DFT results

formula  space group  case  method  remark  specific surface energy [J m-2]
tetragonal Ti₅In₄Al  P4/mmm  (1 0 1) face, 5.8 Å film  DFT (r2SCAN)  -  1.77
orthorhombic BaMgO₂  Pnma  (0 1 0) face, 5.2 Å film  rigid-ion Morse (force field)  -  1.22
Au6Ag5Cu  Immm  (001) surface, 6.1 Å film  HSE12s  doubtful: it includes the strain energy of another functional's geometry  0.89
Ca4AuSnN2  Amm2  (010) surface, 3.5 Å film  PET-MAD-S 1.6 (machine-learned potential)  doubtful: the cells may differ in a second way, such as a distortion that only some of them made, so their differences needn't come from the stated change  0.88
FePd2Zn  P4/mmm  (110) surface, 5.9 Å film  WC  doubtful: it includes the strain energy of another functional's geometry  2.01
Cu2InGaSe2Te2  C2  (100) surface, 14.7 Å film  PET-OMAD-S (machine-learned potential)  -  0.55
orthorhombic InGa₂N₂As  Imm2  (0 1 0) face, 5.4 Å film  DFT (r2SCAN)  -  1.02
FeF2  C2/m  (110) surface, 6.5 Å film  DFT (r2SCAN)  not the ground state; doubtful: it includes the strain energy of another functional's geometry  0.47
tetragonal YRuSi  P4/nmm  (1 0 0) face, 6.2 Å film  PET-OMAD-S (machine-learned potential)  -  1.75
monoclinic In₃Al₂PSb₄  Cm  (0 1 0) face, 8.8 Å film  DFT (PBEsol)  -  0.48
rhombohedral Pt₃Cu₄Al  R3m  (112̄0) face, 4.1 Å film  EAM (force field)  -  2.01
BaSr2CaSb2O  I4mm  (100) surface, 9.9 Å film  DFT (PBEsol)  -  0.64